IrRuCo2 (P4/mmm) was studied in PBE, where its intraband plasma frequency ωp (E ∥ c) equals 7.191 eV, its direction-averaged ρλ equals 4.619 10⁻¹⁶ Ω m², its in-plane ρ0 × λ (⊥ c) equals 4.642 10⁻¹⁶ Ω m² and its c-axis resistivity–mean free path product equals 4.573 10⁻¹⁶ Ω m².
Co2Fe (I4/mmm) was studied in PBE, where its intraband plasma frequency ωp (E ∥ c) equals 5.635 eV, its direction-averaged ρλ equals 7.005 10⁻¹⁶ Ω m², its in-plane ρ0 × λ (⊥ c) equals 5.895 10⁻¹⁶ Ω m² and its c-axis resistivity–mean free path product equals 11.23 10⁻¹⁶ Ω m².
Within PBEsol, MnFeCoNi (P3m1) (using the MnFePdNi cell parameters) (remark: doubtful) is found to have an intraband plasma frequency ωp (E ∥ c) of 3.929 eV, a direction-averaged ρλ of 6.309 10⁻¹⁶ Ω m², an in-plane ρ0 × λ (⊥ c) of 6.039 10⁻¹⁶ Ω m² and a c-axis resistivity–mean free path product of 6.929 10⁻¹⁶ Ω m².
TaVC (P3m1) was studied in PBEsol (remark: doubtful), where its intraband plasma frequency ωp (E ∥ c) equals 2.727 eV.
Ta2WCN2 (P-6m2) was studied in PBEsol (remark: doubtful), where its intraband plasma frequency ωp (E ∥ c) equals 0.817 eV.
Within PBEsol, NiPt (P-6m2) is found to have an intraband plasma frequency ωp (E ∥ c) of 4.995 eV, a direction-averaged ρλ of 5.692 10⁻¹⁶ Ω m², an in-plane ρ0 × λ (⊥ c) of 5.437 10⁻¹⁶ Ω m² and a c-axis resistivity–mean free path product of 6.279 10⁻¹⁶ Ω m².
Fe2PtNi (I4/mmm) was studied in PBEsol, where its intraband plasma frequency ωp (E ∥ c) equals 5.859 eV, its direction-averaged ρλ equals 8.113 10⁻¹⁶ Ω m², its in-plane ρ0 × λ (⊥ c) equals 7.839 10⁻¹⁶ Ω m² and its c-axis resistivity–mean free path product equals 8.723 10⁻¹⁶ Ω m².
Within PBEsol, Co3Ir (P4/mmm) is found to have an intraband plasma frequency ωp (E ∥ c) of 5.466 eV, a direction-averaged ρλ of 4.983 10⁻¹⁶ Ω m², an in-plane ρ0 × λ (⊥ c) of 4.546 10⁻¹⁶ Ω m² and a c-axis resistivity–mean free path product of 6.170 10⁻¹⁶ Ω m².
Within PBE+D3(BJ), 1T-TiTe2 (P-3m1) (remark: doubtful) is found to have an intraband plasma frequency ωp (E ∥ c) of 2.287 eV.
Within PBEsol, MnAu2 (I4/mmm) is found to have an intraband plasma frequency ωp (E ∥ c) of 6.198 eV, a direction-averaged ρλ of 11.61 10⁻¹⁶ Ω m², an in-plane ρ0 × λ (⊥ c) of 10.90 10⁻¹⁶ Ω m² and a c-axis resistivity–mean free path product of 13.37 10⁻¹⁶ Ω m².
Within PBEsol, PdFe (P-6m2) is found to have an intraband plasma frequency ωp (E ∥ c) of 5.093 eV, a direction-averaged ρλ of 8.264 10⁻¹⁶ Ω m², an in-plane ρ0 × λ (⊥ c) of 7.090 10⁻¹⁶ Ω m², a c-axis resistivity–mean free path product of 12.35 10⁻¹⁶ Ω m², a polycrystalline shear modulus in the Voigt-Reuss-Hill approximation of 73.62 GPa and an aggregate Young's modulus Y (VRH) of 195.9 GPa.
Within PBEsol, Co2GeSi (P4/mmm) is found to have an intraband plasma frequency ωp (E ∥ c) of 5.042 eV, a direction-averaged ρλ of 10.06 10⁻¹⁶ Ω m², an in-plane ρ0 × λ (⊥ c) of 10.38 10⁻¹⁶ Ω m² and a c-axis resistivity–mean free path product of 9.481 10⁻¹⁶ Ω m².
Within PBE, FeCoNi2 (P-3m1) is found to have an intraband plasma frequency ωp (E ∥ c) of 4.942 eV, a direction-averaged ρλ of 6.402 10⁻¹⁶ Ω m², an in-plane ρ0 × λ (⊥ c) of 5.349 10⁻¹⁶ Ω m² and a c-axis resistivity–mean free path product of 10.56 10⁻¹⁶ Ω m².
Within PBEsol, MnNiCoPd (P4mm) is found to have an intraband plasma frequency ωp (E ∥ c) of 4.896 eV, a direction-averaged ρλ of 8.931 10⁻¹⁶ Ω m², an in-plane ρ0 × λ (⊥ c) of 7.583 10⁻¹⁶ Ω m² and a c-axis resistivity–mean free path product of 13.85 10⁻¹⁶ Ω m².
Ru2PtNi (P3m1) was studied in PBE (remark: doubtful), where its intraband plasma frequency ωp (E ∥ c) equals 5.344 eV.
Within PBE, HfTiNbN3 (I4mm) (remark: doubtful) is found to have an intraband plasma frequency ωp (E ∥ c) of 2.120 eV and a c-axis resistivity–mean free path product of 57.49 10⁻¹⁶ Ω m².